Si(110) surface with its remaining dangling bonds terminated by H, reaction SiH3Cl(g) → SiH2Cl* + H* (dissociative adsorption) at two bonded surface atoms (bare Si and bare Si), in-plane supercell area 1.25 nm² | transition-state theory on HSE06-D3(BJ)//r²SCAN+rVV10 with a ωB97M-V cluster correction (remark: r2SCAN+rVV10 missed its lab check on barriers) | log10 of the rate in s⁻¹ per unoccupied site for gas-phase reactant at 1 Torr crossing the barrier at 400 °C: 2.1 | log10 of the rate in s⁻¹ per unoccupied site for gas-phase reactant at 1 Torr crossing the barrier at 600 °C: 2.0 | log10 of the rate in s⁻¹ per unoccupied site for gas-phase reactant at 1 Torr crossing the barrier at 800 °C: 2.0 | log10 of the rate in s⁻¹ per unoccupied site for gas-phase reactant at 1 Torr crossing the barrier at 1000 °C: 2.0 | log10 of the rate constant in s⁻¹ from the adsorbed state at 400 °C: 9.9 | log10 of the rate constant in s⁻¹ from the adsorbed state at 600 °C: 10.4
α-cristobalite SiO2(101) with 4.9 single silanols per nm², reaction O-MoCl4* + H2O → O-MoCl3(OH)* + HCl (co-reactant's ligand exchange; following O-H* + MoCl5 → O-MoCl4* + HCl; the grafted Mo is bonded to one O of the surface), 1.63 nm² cell | transition-state theory on HSE06-D3(BJ)//r²SCAN+rVV10 (remark: r2SCAN+rVV10 missed its lab check on barriers; a lower path may exist; the products lie above the transition state) | log10 of the rate in s⁻¹ per unoccupied site for gas-phase reactant at 1 Torr crossing the barrier at 200 °C: 1.1 | log10 of the rate in s⁻¹ per unoccupied site for gas-phase reactant at 1 Torr crossing the barrier at 300 °C: 1.1 | log10 of the rate in s⁻¹ per unoccupied site for gas-phase reactant at 1 Torr crossing the barrier at 400 °C: 1.0 | log10 of the rate constant in s⁻¹ from the adsorbed state at 100 °C: 0.6 | log10 of the rate constant in s⁻¹ from the adsorbed state at 200 °C: 3.1 | log10 of the rate constant in s⁻¹ from the adsorbed state at 300 °C: 4.7